compound  space group  case  method  remark  result  experiment
SrBiSe2F  P4/nmm, tetragonal  atomically thin sheet, 2 layers  HISS  -  theoretical electronic band gap 0.88 eV  -
KNiCl3  C2/m, monoclinic  -  HSE06  doubtful: the run may have ended in a false, metastable or unconverged electronic or spin state  maximum spin magnetic moment on a single atom 1.492 μB  -
NbPdGe  Pnma, orthorhombic  -  PET-OMat-S (machine-learned potential)  -  polycrystalline shear modulus in the Voigt-Reuss-Hill approximation 69.81 GPa; E_VRH 184.8 GPa; highest Gamma-point phonon wavenumber of the calculated cell 260.2 cm-1; Voigt-Reuss-Hill Poisson ratio ν_VRH 0.324; v_L (polycrystal) 5.364 km s⁻¹; transverse wave speed c_T in a polycrystalline solid 2.738 km s⁻¹  -
ordered Sr2.5Ca0.5Zn2  P4/mmm, tetragonal  (110) slab, 8.2 Å film  PBEsol  -  surface energy γ 0.58 J/m²  -
FrInO2  I-42d, tetragonal  (110) slab, 15.7 Å film  r2SCAN  -  electron affinity (EA) 2.85 eV  -
Ca2ZrSnN4  P2/m, monoclinic  -  HSE06  doubtful: it includes the strain energy of another functional's geometry  ΔH_f -1.00 eV atom⁻¹  -
orthorhombic YFeO3  Pnma, orthorhombic  (001) slab, 5.1 Å film  HSE06  doubtful: the run may have ended in a false, metastable or unconverged electronic or spin state  E_vac − E_VBM 6.03 eV  -
CaIrNiP2  I-4m2, tetragonal  (100) slab, 9.9 Å film  r2SCAN  -  work function φ 3.97 eV  -
ordered Sr0.5Ca0.5O2  C2/m, monoclinic  -  r2SCAN  doubtful: it relaxed to a cell whose proportions differ from the given one's by over 8%  ΔH_f -2.09 eV atom⁻¹  -
AlTiSiN  P6_3mc, hexagonal  (10-10) slab, 4.9 Å film  PET-OMAD-S (machine-learned potential)  doubtful: the cells may differ in a second way, such as a distortion that only some of them made, so their differences needn't come from the stated change  surface energy γ 1.50 J/m²  -
MnBe5Te6  Cm  -  LDA  -  net magnetic moment μ 0.42 Bohr magnetons per atom  -
SnGe5  P63mc  neutral Ge vacancy (site 4 of 5), 48-atom cell  SCAN  doubtful  total magnetization of the cell 0.000 μB  -
Ti2NiAl3  P6_3/mmc, hexagonal  (10-10) slab, 8.8 Å film  PBEsol  -  mean nearest-neighbor separation 2.565 Å; film thickness measured between the outermost atomic centers 7.603 Å; closest atom–atom distance 2.438 Å  -
ordered HfSe1.75S0.25  Pm, monoclinic  -  rVV10  -  theoretical electronic band gap 0.38 eV  -
Pb3SnSe3Te  P4mm  (110) surface, 6.3 Å film  WC  -  electron affinity (EA) 3.20 eV  -
InGa4NAs4  Cm, monoclinic  neutral As vacancy (VAs) (site 4 of 4), 30-atom cell  HSE06  doubtful: the moment doesn't fit the electron count, so bands are partly filled on this k-mesh  theoretical HOMO-LUMO gap 0.000 eV; total magnetization of the cell 0.750 μB; maximum spin magnetic moment on a single atom 0.045 μB  -
alpha-quartz GeO2  P3121  Ni substituting for Ge, 1 in 9  N12  -  theoretical largest gap near E_F 1.544 eV; theoretical HOMO-LUMO gap 0.282 eV  undoped GeO2 (hexagonal, quartz type, P3121): band gap = 6.6 eV
Pt3Cu7  C2/m  -  PBEsol  -  lowest ω_opt(Γ) (< 0 if imaginary) 69.73 cm-1  -
La2Ag2Al3  C2/m  Si substituting for Al (5-fold site), 1 in 12  SevenNet-l3i5 (machine-learned potential)  -  substitutional energy -0.10 eV  -
LiNi2IO6  R3, rhombohedral  neutral Ni vacancy (VNi) (site 1 of 2), 40-atom cell, from the pure elements  PBEsol  -  ΔE_f 1.94 eV  -
NbMoGe4  C2/m  -  PET-MAD-S 1.6 (machine-learned potential)  -  polycrystalline shear modulus in the Voigt-Reuss-Hill approximation 134.4 GPa; E_VRH 307.2 GPa; Voigt-Reuss-Hill Poisson ratio ν_VRH 0.143; v_L (polycrystal) 6.160 km s⁻¹; transverse wave speed c_T in a polycrystalline solid 3.977 km s⁻¹; θ_D^el 520.0 K  -
Zr3CuAl3Ge2  P-62m, hexagonal  neutral Al-on-Ge antisite (AlGe), 27-atom cell, from the pure elements  rev-vdW-DF2  doubtful: it includes the strain energy of another functional's geometry  ΔE_f 0.47 eV  -
NbV2Ga2  -  film, in (001) orientation,, about 10 Å thick ({110} on the underlying tetragonal axes)  HSE06  -  net magnetic moment μ 0.63 Bohr magnetons per atom  -
Ta2CuAl5  P4/mmm, tetragonal  Zn replacing Cu (ZnCu), 1 in 4  HSE03  -  density of electronic states g(E) within roughly 0.4 eV on either side of the Fermi level 0.362 states/eV per atom  -